Calculated properties

PBEsol on HSE06 geometries predicts that the lanthanum–aluminum complex (La_Zr–Al_Zr) in monoclinic ZrO2 (charge -1, spin 1/2, about C1 symmetry, nucleus: Zr with 7 O at 2.08 to 2.22 Å, 3.1 Å from the atom with the most spin) (remark: this charge is never the stable one) has an e²qQ/h (⁹¹Zr) of -21.7 MHz and an atomic spin population (Voronoi partitioning) of -0.004 electrons.